one helium atom introduced into the amorphous Ta₄N₅ structure, in one cell, at the highest saddle of the easiest endless path, with nearby atoms N 1.88, N 1.88, N 1.90, Ta 1.98, Ta 2.44, Ta 2.48 Å away by DFT (r2SCAN) (remark: a learned potential made the glass) => Bader atomic charge q(He) -0.08 e, est. partial vol. of He 6.0 Å³, max. host atom displacement (N moves most) 0.26 Å
amorphous La2O3, one He atom, at one cell's lowest site, centred 2.62 Å from the nearest atom of the undisturbed glass, closest contact He to O 2.68 Å, at rest by r²SCAN+rVV10 (remark: a learned potential made the glass) => net atomic charge on He (Bader) -0.04 e, max. atomic displ. (host atoms) 0.08 Å, strain energy of the glass network 0.01 eV
one helium atom introduced into the amorphous MoN structure, in one cell, at the highest saddle of the easiest endless path, with nearby atoms Mo 1.83, N 1.84, N 1.96, N 1.99, Mo 2.27 Å away by DFT (r2SCAN) (remark: a learned potential made the glass) => Bader atomic charge q(He) -0.06 e, est. partial vol. of He 8.9 Å³, Δμ_cell from adding He 1.12 μ_B, max. host atom displacement (Mo moves most) 1.05 Å
TiAlN2 [I41/amd], interstitial He, most stable site, He next to 2 Ti and 4 N and 2 Al by DFT (r2SCAN) => q_Bader(He) -0.12 e, Bader atomic volume of helium 3.0 Å³